Computed values

We ran r2SCAN-D4/SMD//B3LYP-D4 on the aqueous-phase reaction of HF with Si(SiH3)2(OH)-SiH3 (Si cluster model) that breaks the Si-Si bond (no further explicit waters, etchant at 1 mol/L, direct path with no adduct) (remark: this method missed its lab check; the change with temperature is unreliable) and found that its log10 of the per-bond transition state theory rate in s⁻¹ at 80 °C in 1 M etchant is -9.7. We ran DLPNO-CCSD(T)/CBS//B3LYP-D4 plus ωB97M-V/SMD solvation on HF-induced splitting of Si(OSiH3)2(OH)-OH (SiO2 model cluster) at its Si–O bond under aqueous conditions (3 further explicit waters, etchant at 1 mol/L, associative path) (remark: this method missed its lab check; the change with temperature is unreliable) and found that its log10 of the per-bond transition state theory rate in s⁻¹ at 80 °C in 1 M etchant is 1.1. We ran r2SCAN-D4/SMD//B3LYP-D4 on aqueous hydrolysis of the Si–O bond in the Hf silicate model cluster Si(OH)3-OHf(OH)3 with the assistance of H3PO4 (3 further explicit waters, etchant at 1 mol/L, associative path) (remark: this method missed its lab check; the change with temperature is unreliable; the metal has fewer neighbors than in many solids, so may react far more easily than its film; the metal may hold too few waters; forms with a further bridge, which can be much lower, were left out) and found that its log10 of the per-bond transition state theory rate in s⁻¹ at 80 °C in 1 M etchant is 0.1 and its log10 of the per-bond transition state theory rate in s⁻¹ at 160 °C in 1 M etchant is 2.2. When the aqueous cleavage of the B-O bond of B(OH)2-OSi(OH)3 (a cluster model of borosilicate glass) by HF with HCl (3 further explicit waters, etchant at 1 mol/L, its parts already together, associative path) is calculated with ωB97M-V/C-PCM//B3LYP-D4 (remark: this method missed its lab check; the change with temperature is unreliable), the log₁₀(k_TST/s⁻¹) per bond (80 °C, [preassociated etchant] = 1 M) is 5.9. When H3PO4-facilitated water attack on cluster-modeled SiBN (B(OH)2-NHSiH3) with B-N bond rupture in an aqueous medium (3 further explicit waters, etchant at 1 mol/L, associative path) is calculated with LC-ωPBE-D3(BJ)/SMD//B3LYP-D4 (remark: this method missed its lab check; the change with temperature is unreliable), the log10 of the per-bond transition state theory rate in s⁻¹ at 80 °C in 1 M etchant is 2.2 and the log10 of the per-bond transition state theory rate in s⁻¹ at 160 °C in 1 M etchant is 2.4. When Si–N bond cleavage in SiH3-NHSiH3 (a cluster model of H-rich nitride or polysilazane) by HF2⁻ in aqueous solution (3 further explicit waters, etchant at 1 mol/L, associative path) is calculated with DLPNO-CCSD(T)/CBS//B3LYP-D4 plus ωB97M-V/SMD solvation (remark: this method missed its lab check; the change with temperature is unreliable; ωB97M-V's Si-N barriers are far below those from measured etch rates), the log10 of the per-bond transition state theory rate in s⁻¹ at 80 °C in 1 M etchant is 4.2. When the aqueous cleavage of the Si-O bond of Si(CH3)(OH)2-OSiH3 (a cluster model of a low-k organosilicate) by water (helped by F⁻) (3 further explicit waters, etchant at 1 mol/L, associative path) is calculated with PBE0-D3(BJ)/SMD//B3LYP-D4 (remark: this method missed its lab check; the change with temperature is unreliable; a lower path may exist), the log10 of the per-bond transition state theory rate in s⁻¹ at 80 °C in 1 M etchant is -3.4. When the aqueous oxidation of the Si-C bond of Si(OH)3-CH3 (a cluster model of a low-k organosilicate) by H2SO5 (3 further explicit waters, etchant at 1 mol/L, its parts already together, multistep oxidation) is calculated with LC-ωPBE-D3(BJ)/SMD//B3LYP-D4 (remark: this method missed its lab check; the change with temperature is unreliable), the log₁₀(k_TST/s⁻¹) per bond (80 °C, [preassociated etchant] = 1 M) is -15.4 and the log₁₀(k_TST/s⁻¹) per bond (130 °C, [preassociated etchant] = 1 M) is -13.2. When the aqueous cleavage of the Ta-O bond of TaO(OH)2-OTaO(OH)2 (a cluster model of Ta2O5) by acid hydrolysis with H3O⁺ (no further explicit waters, etchant at 1 mol/L, hydrolysis) is calculated with PBE0-D3(BJ)/SMD//B3LYP-D4 (remark: this method missed its lab check; the change with temperature is unreliable; the metal has fewer neighbors than in many solids, so may react far more easily than its film; the metal may hold too few waters; with so few waters the separated reactants lie too high, so the etchant seems too reactive; ωB97M-V's barriers on metals are below measured ones; forms with a further bridge, which can be much lower, were left out), the log10 of the per-bond transition state theory rate in s⁻¹ at 80 °C in 1 M etchant is 4.5 and the log10 of the per-bond transition state theory rate in s⁻¹ at 160 °C in 1 M etchant is 6.0. We ran r2SCAN-D4/SMD//B3LYP-D4 on the oxidation of the Si–Ge bond in Si(OSiH3)(GeH3)2-GeH3 (a cluster model of native-oxide-covered SiGe) by aqueous peracetic acid (3 further explicit waters, etchant at 1 mol/L, one-step oxidation) (remark: this method missed its lab check; the change with temperature is unreliable; ωB97M-V's barriers for Ge and SiGe are far above those from measured etch rates) and found that its log10 of the per-bond transition state theory rate in s⁻¹ at 80 °C in 1 M etchant is 2.4. We ran LC-ωPBE-D3(BJ)/SMD//B3LYP-D4 on the aqueous Ge(OSiH3)(SiH3)2-SiH3 + HO2⁻ reaction (oxidation at the Ge–Si bond, cluster model of SiGe under native oxide) (3 further explicit waters, etchant at 1 mol/L, multistep oxidation) (remark: this method missed its lab check; the change with temperature is unreliable; ωB97M-V's barriers for Ge and SiGe are far above those from measured etch rates) and found that its log10 of the per-bond transition state theory rate in s⁻¹ at 80 °C in 1 M etchant is 3.5. We ran PBE0-D3(BJ)/SMD//B3LYP-D4 on Si-Br bond breaking on halogen-etched silicon with H2O as the attacking species (SiH(SiH3)2-Br cluster, aq.) (3 further explicit waters, in pure water, associative path) (remark: this method missed its lab check; the change with temperature is unreliable; rough, as its top isn't a saddle) and found that its base-10 logarithm of the per-bond Eyring rate (s⁻¹) in neat water at 80 °C is 8.3 and its base-10 logarithm of the per-bond Eyring rate (s⁻¹) in neat water at 160 °C is 7.8. When the breaking of the In-N bond in [In(OH)3-NH2]⁻ (a model cluster for InN under alkaline conditions) by H3PO4 in aqueous solution (3 further explicit waters, etchant at 1 mol/L, a path on which the metal first binds the new group) is calculated with LC-ωPBE-D3(BJ)/SMD//B3LYP-D4 (remark: this method missed its lab check; the change with temperature is unreliable; the metal has fewer neighbors than in many solids, so may react far more easily than its film; the metal may hold too few waters; ωB97M-V's barriers on metals are below measured ones), the log10 of the per-bond transition state theory rate in s⁻¹ at 80 °C in 1 M etchant is 5.4 and the log10 of the per-bond transition state theory rate in s⁻¹ at 160 °C in 1 M etchant is 6.9. When the aqueous cleavage of the Si-As bond of SiH2(OH)-AsH2 (a cluster model of arsenic-doped silicon) by water (3 further explicit waters, in pure water, direct path with no adduct) is calculated with r2SCAN-D4/SMD//B3LYP-D4 (remark: this method missed its lab check; the change with temperature is unreliable), the base-10 logarithm of the per-bond Eyring rate (s⁻¹) in neat water at 80 °C is 1.1 and the base-10 logarithm of the per-bond Eyring rate (s⁻¹) in neat water at 160 °C is 2.0. We ran r2SCAN-D4/SMD//B3LYP-D4 on HF-induced splitting of Sn(OH)3-OSn(OH)3 (SnO2 model cluster) at its Sn–O bond under aqueous conditions (3 further explicit waters, etchant at 1 mol/L, a path on which the metal first binds the new group) (remark: this method missed its lab check; the change with temperature is unreliable; the metal has fewer neighbors than in many solids, so may react far more easily than its film; the metal may hold too few waters; ωB97M-V's barriers on metals are below measured ones; forms with a further bridge, which can be much lower, were left out) and found that its log10 of the per-bond transition state theory rate in s⁻¹ at 80 °C in 1 M etchant is 5.6. We ran LC-ωPBE-D3(BJ)/SMD//B3LYP-D4 on the aqueous cleavage of the Si-O bond of Si(CH3)(OH)2-OH (a cluster model of a low-k organosilicate) by HF (3 further explicit waters, etchant at 1 mol/L, associative path) (remark: this method missed its lab check; the change with temperature is unreliable) and found that its log10 of the per-bond transition state theory rate in s⁻¹ at 80 °C in 1 M etchant is -0.3.